Computed values

[revPBE] L10 PtZn in P4/mmm, (110) surface, 18.3 Å film: calculated VBM–CBM gap = 0.00 eV